DFT results

At the scalar-relativistic r²SCAN level, an isolated pair of neutral Cl and Ar atoms (lowest electronic state found, classical scattering by the repulsive part of the potential, Cl striking Ar at rest, by laboratory energy) (remark: not checked against measurements) shows a nuclear stopping cross section per target atom at a projectile energy of 189 eV of 323 eV Å², a nuclear stopping cross section per target atom at a projectile energy of 566 eV of 560 eV Å², a nuclear stopping cross section per target atom at a projectile energy of 1887 eV of 809 eV Å² and a nuclear stopping cross section per target atom at a projectile energy of 5662 eV of 1040 eV Å².
According to scalar-relativistic r²SCAN, an isolated pair of neutral Si and Tl atoms (lowest electronic state found, classical scattering by the repulsive part of the potential, Tl striking Si at rest, by laboratory energy) (remark: not checked against measurements) has a nuclear stopping cross section per target atom at a projectile energy of 828 eV of 733 eV Å², a nuclear stopping cross section per target atom at a projectile energy of 2483 eV of 1370 eV Å², a nuclear stopping cross section per target atom at a projectile energy of 8277 eV of 2410 eV Å² and a nuclear stopping cross section per target atom at a projectile energy of 24832 eV of 3630 eV Å².
At the scalar-relativistic r²SCAN level, an isolated pair of neutral N and Sr atoms (lowest electronic state found, classical scattering by the repulsive part of the potential, Sr striking N at rest, by laboratory energy) (remark: not checked against measurements) shows a nuclear stopping cross section per target atom at a projectile energy of 726 eV of 444 eV Å², a nuclear stopping cross section per target atom at a projectile energy of 2177 eV of 792 eV Å², a nuclear stopping cross section per target atom at a projectile energy of 7255 eV of 1230 eV Å² and a nuclear stopping cross section per target atom at a projectile energy of 21766 eV of 1620 eV Å².
At the scalar-relativistic r²SCAN level, an isolated neutral Re–Hg atom pair (lowest electronic state found, classical scattering by the repulsive part of the potential, Hg striking Re at rest, by laboratory energy) (remark: not checked against measurements) shows a nuclear stopping cross section per target atom at a projectile energy of 208 eV of 601 eV Å², a nuclear stopping cross section per target atom at a projectile energy of 623 eV of 1180 eV Å², a nuclear stopping cross section per target atom at a projectile energy of 2077 eV of 2350 eV Å² and a nuclear stopping cross section per target atom at a projectile energy of 6232 eV of 4140 eV Å².
At the scalar-relativistic r²SCAN level, an isolated neutral Si–Se atom pair (lowest electronic state found, classical scattering by the repulsive part of the potential, Si striking Se at rest, by laboratory energy) (remark: not checked against measurements) shows a nuclear stopping cross section per target atom at a projectile energy of 136 eV of 180 eV Å², a nuclear stopping cross section per target atom at a projectile energy of 407 eV of 309 eV Å², a nuclear stopping cross section per target atom at a projectile energy of 1356 eV of 520 eV Å² and a nuclear stopping cross section per target atom at a projectile energy of 4067 eV of 720 eV Å².
At the scalar-relativistic r²SCAN level, an isolated neutral Ge–Sr atom pair (lowest electronic state found, classical scattering by the repulsive part of the potential, Ge striking Sr at rest, by laboratory energy) (remark: not checked against measurements) shows a nuclear stopping cross section per target atom at a projectile energy of 183 eV of 401 eV Å², a nuclear stopping cross section per target atom at a projectile energy of 549 eV of 724 eV Å², a nuclear stopping cross section per target atom at a projectile energy of 1829 eV of 1300 eV Å² and a nuclear stopping cross section per target atom at a projectile energy of 5487 eV of 2060 eV Å².
According to scalar-relativistic r²SCAN, an isolated neutral O–W atom pair (lowest electronic state found, classical scattering by the repulsive part of the potential, O striking W at rest, by laboratory energy) (remark: not checked against measurements) has a nuclear stopping cross section per target atom at a projectile energy of 109 eV of 43.5 eV Å², a nuclear stopping cross section per target atom at a projectile energy of 326 eV of 82.8 eV Å², a nuclear stopping cross section per target atom at a projectile energy of 1087 eV of 146 eV Å² and a nuclear stopping cross section per target atom at a projectile energy of 3261 eV of 214 eV Å².
According to scalar-relativistic r²SCAN, an isolated neutral Li–Ru atom pair (lowest electronic state found, classical scattering by the repulsive part of the potential, Li striking Ru at rest, by laboratory energy) (remark: not checked against measurements) has a nuclear stopping cross section per target atom at a projectile energy of 107 eV of 24.3 eV Å², a nuclear stopping cross section per target atom at a projectile energy of 321 eV of 38.8 eV Å², a nuclear stopping cross section per target atom at a projectile energy of 1069 eV of 57.0 eV Å² and a nuclear stopping cross section per target atom at a projectile energy of 3206 eV of 66.5 eV Å².
According to scalar-relativistic r²SCAN, an isolated neutral B–F atom pair (lowest electronic state found, classical scattering by the repulsive part of the potential, B striking F at rest, by laboratory energy) (remark: not checked against measurements) has a nuclear stopping cross section per target atom at a projectile energy of 157 eV of 83.1 eV Å², a nuclear stopping cross section per target atom at a projectile energy of 471 eV of 135 eV Å², a nuclear stopping cross section per target atom at a projectile energy of 1569 eV of 158 eV Å² and a nuclear stopping cross section per target atom at a projectile energy of 4707 eV of 154 eV Å².
At the scalar-relativistic r²SCAN level, an isolated neutral Ni–Rb atom pair (lowest electronic state found, classical scattering by the repulsive part of the potential, Rb striking Ni at rest, by laboratory energy) (remark: not checked against measurements) shows a nuclear stopping cross section per target atom at a projectile energy of 246 eV of 437 eV Å², a nuclear stopping cross section per target atom at a projectile energy of 737 eV of 838 eV Å², a nuclear stopping cross section per target atom at a projectile energy of 2456 eV of 1590 eV Å² and a nuclear stopping cross section per target atom at a projectile energy of 7369 eV of 2460 eV Å².
At the scalar-relativistic r²SCAN level, an isolated neutral As–Lu atom pair (lowest electronic state found, classical scattering by the repulsive part of the potential, As striking Lu at rest, by laboratory energy) (remark: not checked against measurements) shows a nuclear stopping cross section per target atom at a projectile energy of 143 eV of 278 eV Å², a nuclear stopping cross section per target atom at a projectile energy of 428 eV of 532 eV Å², a nuclear stopping cross section per target atom at a projectile energy of 1428 eV of 1000 eV Å² and a nuclear stopping cross section per target atom at a projectile energy of 4285 eV of 1680 eV Å².
According to scalar-relativistic r²SCAN, an isolated neutral Al–Ir atom pair (lowest electronic state found, classical scattering by the repulsive part of the potential, Al striking Ir at rest, by laboratory energy) (remark: not checked against measurements) has a nuclear stopping cross section per target atom at a projectile energy of 114 eV of 94.2 eV Å², a nuclear stopping cross section per target atom at a projectile energy of 342 eV of 176 eV Å², a nuclear stopping cross section per target atom at a projectile energy of 1140 eV of 306 eV Å² and a nuclear stopping cross section per target atom at a projectile energy of 3421 eV of 465 eV Å².
At the scalar-relativistic r²SCAN level, an isolated neutral Lu–Pt atom pair (lowest electronic state found, classical scattering by the repulsive part of the potential, Pt striking Lu at rest, by laboratory energy) (remark: not checked against measurements) shows a nuclear stopping cross section per target atom at a projectile energy of 211 eV of 539 eV Å², a nuclear stopping cross section per target atom at a projectile energy of 634 eV of 1110 eV Å², a nuclear stopping cross section per target atom at a projectile energy of 2115 eV of 2250 eV Å² and a nuclear stopping cross section per target atom at a projectile energy of 6345 eV of 4020 eV Å².
According to scalar-relativistic r²SCAN, an isolated neutral Zn–Rh atom pair (lowest electronic state found, classical scattering by the repulsive part of the potential, Rh striking Zn at rest, by laboratory energy) (remark: not checked against measurements) has a nuclear stopping cross section per target atom at a projectile energy of 257 eV of 507 eV Å², a nuclear stopping cross section per target atom at a projectile energy of 772 eV of 959 eV Å², a nuclear stopping cross section per target atom at a projectile energy of 2574 eV of 1750 eV Å² and a nuclear stopping cross section per target atom at a projectile energy of 7722 eV of 2880 eV Å².
According to scalar-relativistic r²SCAN, an isolated neutral Cr–Hg atom pair (lowest electronic state found, classical scattering by the repulsive part of the potential, Cr striking Hg at rest, by laboratory energy) (remark: not checked against measurements) has a nuclear stopping cross section per target atom at a projectile energy of 126 eV of 192 eV Å², a nuclear stopping cross section per target atom at a projectile energy of 378 eV of 355 eV Å², a nuclear stopping cross section per target atom at a projectile energy of 1259 eV of 661 eV Å² and a nuclear stopping cross section per target atom at a projectile energy of 3778 eV of 1080 eV Å².
At the scalar-relativistic r²SCAN level, an isolated neutral Co–Sb atom pair (lowest electronic state found, classical scattering by the repulsive part of the potential, Sb striking Co at rest, by laboratory energy) (remark: not checked against measurements) shows a nuclear stopping cross section per target atom at a projectile energy of 307 eV of 588 eV Å², a nuclear stopping cross section per target atom at a projectile energy of 920 eV of 1120 eV Å², a nuclear stopping cross section per target atom at a projectile energy of 3066 eV of 2010 eV Å² and a nuclear stopping cross section per target atom at a projectile energy of 9198 eV of 3210 eV Å².
At the scalar-relativistic r²SCAN level, an isolated neutral Be–La atom pair (lowest electronic state found, classical scattering by the repulsive part of the potential, La striking Be at rest, by laboratory energy) (remark: not checked against measurements) shows a nuclear stopping cross section per target atom at a projectile energy of 1641 eV of 512 eV Å², a nuclear stopping cross section per target atom at a projectile energy of 4924 eV of 809 eV Å², a nuclear stopping cross section per target atom at a projectile energy of 16413 eV of 1200 eV Å² and a nuclear stopping cross section per target atom at a projectile energy of 49239 eV of 1480 eV Å².
At the scalar-relativistic r²SCAN level, an isolated pair of neutral Te and Pb atoms (lowest electronic state found, classical scattering by the repulsive part of the potential, Te striking Pb at rest, by laboratory energy) (remark: not checked against measurements) shows a nuclear stopping cross section per target atom at a projectile energy of 162 eV of 463 eV Å², a nuclear stopping cross section per target atom at a projectile energy of 485 eV of 919 eV Å², a nuclear stopping cross section per target atom at a projectile energy of 1616 eV of 1790 eV Å² and a nuclear stopping cross section per target atom at a projectile energy of 4847 eV of 2990 eV Å².
At the scalar-relativistic r²SCAN level, an isolated neutral Br–Kr atom pair (lowest electronic state found, classical scattering by the repulsive part of the potential, Kr striking Br at rest, by laboratory energy) (remark: not checked against measurements) shows a nuclear stopping cross section per target atom at a projectile energy of 205 eV of 487 eV Å², a nuclear stopping cross section per target atom at a projectile energy of 615 eV of 870 eV Å², a nuclear stopping cross section per target atom at a projectile energy of 2049 eV of 1510 eV Å² and a nuclear stopping cross section per target atom at a projectile energy of 6146 eV of 2380 eV Å².
At the scalar-relativistic r²SCAN level, an isolated neutral H–Sn atom pair (lowest electronic state found, classical scattering by the repulsive part of the potential, H striking Sn at rest, by laboratory energy) (remark: not checked against measurements) shows a nuclear stopping cross section per target atom at a projectile energy of 101 eV of 1.92 eV Å², a nuclear stopping cross section per target atom at a projectile energy of 303 eV of 2.72 eV Å², a nuclear stopping cross section per target atom at a projectile energy of 1008 eV of 3.36 eV Å² and a nuclear stopping cross section per target atom at a projectile energy of 3025 eV of 3.23 eV Å².
At the scalar-relativistic r²SCAN level, an isolated neutral Al–Ba atom pair (lowest electronic state found, classical scattering by the repulsive part of the potential, Ba striking Al at rest, by laboratory energy) (remark: not checked against measurements) shows a nuclear stopping cross section per target atom at a projectile energy of 609 eV of 768 eV Å², a nuclear stopping cross section per target atom at a projectile energy of 1827 eV of 1270 eV Å², a nuclear stopping cross section per target atom at a projectile energy of 6090 eV of 2070 eV Å² and a nuclear stopping cross section per target atom at a projectile energy of 18269 eV of 2930 eV Å².
According to scalar-relativistic r²SCAN, an isolated neutral Cr–Te atom pair (lowest electronic state found, classical scattering by the repulsive part of the potential, Cr striking Te at rest, by laboratory energy) (remark: not checked against measurements) has a nuclear stopping cross section per target atom at a projectile energy of 141 eV of 268 eV Å², a nuclear stopping cross section per target atom at a projectile energy of 422 eV of 496 eV Å², a nuclear stopping cross section per target atom at a projectile energy of 1407 eV of 857 eV Å² and a nuclear stopping cross section per target atom at a projectile energy of 4222 eV of 1340 eV Å².
At the scalar-relativistic r²SCAN level, an isolated neutral N–Re atom pair (lowest electronic state found, classical scattering by the repulsive part of the potential, Re striking N at rest, by laboratory energy) (remark: not checked against measurements) shows a nuclear stopping cross section per target atom at a projectile energy of 1429 eV of 489 eV Å², a nuclear stopping cross section per target atom at a projectile energy of 4288 eV of 927 eV Å², a nuclear stopping cross section per target atom at a projectile energy of 14294 eV of 1600 eV Å² and a nuclear stopping cross section per target atom at a projectile energy of 42882 eV of 2300 eV Å².
At the scalar-relativistic r²SCAN level, an isolated neutral H–Ne atom pair (lowest electronic state found, classical scattering by the repulsive part of the potential, H striking Ne at rest, by laboratory energy) (remark: not checked against measurements) shows a nuclear stopping cross section per target atom at a projectile energy of 105 eV of 3.86 eV Å², a nuclear stopping cross section per target atom at a projectile energy of 315 eV of 4.84 eV Å² and a nuclear stopping cross section per target atom at a projectile energy of 1050 eV of 4.52 eV Å².